DFT results

- layered hexagonal (held flat) GaN with Mg on 16.7% of the cation sites and Ti on 16.7% of the cation sites, clamped to the wurtzite phase's (0001) plane at -2% biaxial strain, one quasi-random Ga32Mg8Ti8N48 cell: PBEsol (remark: not checked against measurements) energy relative to the wurtzite film 469.8 meV per formula unit
- layered hexagonal AlN co-doped with 8.33 cat% Ca and 8.33 cat% Ti, held flat, epitaxial constraint: wurtzite-phase (0001), biaxial strain +2%, single quasirandom configuration, Al₄₀Ca₄Ti₄N₄₈: r2SCAN (remark: not checked against measurements) energy relative to the wurtzite film 241.2 meV per formula unit
- layered hexagonal AlN co-doped with 16.7 cat% Mg and 16.7 cat% Hf, held flat, epitaxial constraint: wurtzite-phase (0001), biaxial strain +2%, single quasirandom configuration, Al₃₂Mg₈Hf₈N₄₈: r2SCAN (remark: not checked against measurements) energy relative to the wurtzite film 144.1 meV per formula unit
- layered hexagonal AlN co-doped with 8.33 cat% Ca and 8.33 cat% Zr, held flat, epitaxial constraint: wurtzite-phase (0001), biaxial strain -2%, single quasirandom configuration, Al₄₀Ca₄Zr₄N₄₈: PBEsol (remark: not checked against measurements) energy relative to the wurtzite film 465.0 meV per formula unit
- AlN, layered hexagonal, buckling suppressed by constraint, Y dopant on 33.3% of cation sites, epitaxial constraint: wurtzite-phase (0001), biaxial strain 0%, single quasirandom configuration, Al₃₂Y₁₆N₄₈: LDA (remark: not checked against measurements) energy relative to the wurtzite film 306.2 meV per formula unit
- layered hexagonal AlN co-doped with 8.33 cat% Mg and 8.33 cat% Hf, held flat, epitaxial constraint: wurtzite-phase (0001), biaxial strain -2%, single quasirandom configuration, Al₄₀Mg₄Hf₄N₄₈: r2SCAN+rVV10 (remark: not checked against measurements) energy relative to the wurtzite film 476.5 meV per formula unit